Task: estimate the r2SCAN+rVV10 result for the band of the rock of CH3 bonded to N (the highest in wavenumber of 3 such; 3 modes per cell) at the reacting site after the step O-H* + Mo(NMe2)4 → O-Mo(NMe2)3* + HNMe2 on α-cristobalite SiO2(101) with a single-silanol density of 4.9 nm⁻² (cell area 1.6 nm²) (remark: such values missed their lab check in r2SCAN+rVV10; the product may have lower forms).
Answer: harmonic wavenumber (intensity-weighted mean) 1256 cm-1